Calculated properties

r2SCAN gives Li3Mn3RhS8 in R-3m a Mn quadrupolar coupling constant CQ (absolute value) of 12.5 MHz, a highest zero-field quadrupole resonance frequency of the Mn nuclei of 3.50 MHz, a Vzz(Rh) of -0.47 ×10²¹ V/m² and a η of the EFG at Rh of 0.31.
r2SCAN gives Ga2Rh2Mg3 in R-3m an ε2 at 0.5 eV excluding the intraband (Drude) term of 64, an ε2 at 0.75 eV excluding the intraband (Drude) term of 28, an ε2 at 1 eV excluding the intraband (Drude) term of 18, an ε2 at 1.25 eV excluding the intraband (Drude) term of 14, an ε2 at 1.5 eV excluding the intraband (Drude) term of 11 and an ε2 at 2 eV excluding the intraband (Drude) term of 14.
r2SCAN gives Ag3PdY2 in Pmm2 a ⟨V_Bader⟩(Y) of 16.4 Å3, a ⟨V_Bader⟩(Pd) of 24.3 Å3 and a ⟨V_Bader⟩(Ag) of 24.1 Å3.
r2SCAN gives FeRuIrGe in F-43m a bare Drude plasma energy of 4.10 eV, a ħω of the lowest plasmon of 21.08 eV, a solar absorptance αs (opaque) of 48 %, a visible transmittance T_vis at a film thickness of 10 nm of 16 % and a mean ε2 over 800–2500 nm (interband only, no Drude term) of 15.